formula  system  theory  density of electronic states g(E) within roughly 0.2 eV on either side of the Fermi level [states/eV per atom]  spin polarisation near the Fermi level [%]  maximum atom-resolved spin moment [μB]
D022 vanadium trialuminide(100) surface  5.6 Å film  DFT (PBEsol)  0.677  -14.46  0.608